{"compound": "Sr2Pd6GaP", "space_group": "R-3m", "method": "r2SCAN", "colour CIELAB (L*)": 75, "colour CIELAB (a*)": 2, "colour CIELAB (b*)": 0.00, "colour CIELAB (C*)": 2}
{"compound": "RhZn3", "space_group": "P63/mmc", "method": "r2SCAN", "colour CIELAB (L*)": 80, "colour CIELAB (a*)": -3, "colour CIELAB (b*)": 9, "colour CIELAB (C*)": 10}